Simulation summary

HSE06 on r²SCAN geometries run on amorphous InGaZnO4, In atom (bonded to 5 O and 1 H; to 5 O without the defect; 1.96 Å from the defect) at interstitial H (charge -1; as H on metal; nearest metals In at 1.8 Å, In at 2.0 Å, Ga at 2.7 Å, Zn at 2.7 Å and Zn at 3.0 Å) (remark: such values missed their lab check, which had only other elements; a learned potential made the glass; usually not the lowest form at this charge; includes a lasting rearrangement of the glass) finished: quadrupole coupling C_Q of ¹¹⁵In = 156 MHz
HSE06 on r²SCAN geometries run on amorphous phase of In-Ga-Zn-O with 3:1:2 cation stoichiometry, In atom (bonded to 5 O; 3.38 Å from the defect) at an O vacancy holding one H (charge +1; as H on metal; the missing O was bonded to 2 In, 1 Ga and 1 Zn; nearest metals Zn at 2.0 Å, In at 2.1 Å, Ga at 2.3 Å, In at 2.5 Å and Zn at 3.2 Å) (remark: such values missed their lab check, which had only other elements; a learned potential made the glass) finished: quadrupole coupling C_Q of ¹¹⁵In = 120 MHz
HSE06 on r²SCAN geometries run on amorphous In-Ga-Zn oxide (In:Ga:Zn = 2:1:1), In atom (bonded to 5 O; 3.94 Å from the defect) at interstitial H (charge -1; as a hydroxyl; nearest metals Zn at 2.4 Å, Ga at 2.9 Å, In at 2.9 Å, In at 2.9 Å and In at 3.0 Å) (remark: such values missed their lab check, which had only other elements; a learned potential made the glass; it may ionize in a larger cell; metals trap two of the electrons, and in HSE06 such forms are almost never as stable as charge +1) finished: quadrupole coupling C_Q of ¹¹⁵In = -341 MHz